formula  case  functional  remark  result
adsorbed SiHI₂ on the Si-terminated (111) surface of C54-phase TiSi₂ at a N(CH₃)₂ precoverage of 3.7 nm⁻²  1.36 nm² cell  RPBE//rev-vdW-DF2  the same calculation in rev-vdW-DF2 missed its lab check on clean surfaces; the layer rearranges into a higher form than its reference, and a lower one may exist  E_f [HI(g)/SiH₄(g)/H₂(g) reference] 0.01 eV; adsorption energy relative to that on the clean surface (positive = destabilized) 1.48 eV
electron-impact ion-pair formation from gas-phase Ta(SiH₃)F₄ giving Ta(SiH₃)F₃⁺ and F⁻  -  CCSD(T)//ωB97X-D3(BJ)  not checked against measurements  thermochemical onset at 0 K 9.90 eV